PBEsol gives a dilute Y solute in monoclinic Ti4ZrN [#15] a Zr-site substitutional solution enthalpy of Y of 0.70 eV, a solution energy of Y on the Zr site at saturation of 0.70 eV and a misfit volume of substitutional yttrium on the zirconium sublattice of 4.4 Å³.